{"compound": "Ti2PtAgAl2", "space_group": "P-6m2", "system": "(11-20)-oriented surface, 8.8 Å thick", "method": "HSE03", "vacuum work function [eV]": 4.71}